Computed values

Calculations on InAl2P3 (Cmc21) ((001) in-plane biaxial strain of -2.25%, no out-of-plane cell relaxation) with DFT-PBE yield a calculated Eg^dir of 2.167 eV.